{"compound": "BiIn2S4", "space_group": "P4/nnc", "method": "r²SCAN", "remark": "without LO-TO splitting", "highest-frequency Γ mode without LO–TO splitting [cm-1]": 351}
{"compound": "RuOCl4", "space_group": "I4, tetragonal", "method": "r2SCAN+rVV10", "modulus of elasticity in shear [GPa]": 7, "modulus of elasticity in tension [GPa]": 17}
{"compound": "chromia (Cr2O3)", "space_group": "Pbcn, orthorhombic", "method": "HSE06, on the structure from r2SCAN+U", "optical dielectric constant ε∞ calculated with HSE06": 5.46, "measured": "Cr2O3 (R-3c): electronic permittivity = 6.5 (square of refractive index)"}
{"compound": "arsenic triselenide (As2Se3)", "space_group": "Ia-3, cubic", "method": "HSE", "calculated lowest direct bandgap [eV]": 2.01, "measured": "As2Se3 (phase not stated): smallest direct gap = 2.2 eV (single crystal, optical absorption and photoconduction)"}
{"compound": "Ba2MgTaO6", "space_group": "Fm-3m, cubic", "system": "(211) face", "method": "r2SCAN+rVV10", "work function φ [eV]": 5.0}
{"compound": "AuSbTe", "space_group": "C2/c, monoclinic", "system": "(111) face", "method": "r2SCAN+rVV10", "specific surface energy [J m-2]": 0.5}
{"compound": "Ag2HgSnS4", "space_group": "I-42m, tetragonal", "method": "r²SCAN", "calculated lowest direct bandgap [eV]": 0.30, "measured": "Ag2HgSnS4 (wurtzite-stannite, Pmn21): band gap = 1.32 eV"}
{"compound": "GdFeNi4", "space_group": "Cmmm, orthorhombic", "system": "(130) face", "method": "r²SCAN", "work function φ [eV]": 3.9}